Calculated properties

When IrRhNiAl3 (space group P4mm) is calculated with PET-OMat-S (machine-learned potential), the bulk modulus is 190 GPa.
We ran DFT (LDA) on wurtzite InSb and found that its bulk modulus is 47 GPa. Measurements on InSb (zincblende, F-43m) find a bulk modulus of 47.4 GPa.
When AgTa2 (space group I4/mcm) is calculated with PET-OMat-S (machine-learned potential), the bulk modulus is 190 GPa.
When Cu (space group Fm-3m) is calculated with DFT-PBEsol, the bulk modulus is 177 GPa. Experiment gives it a bulk modulus of 140 GPa (cold-drawn).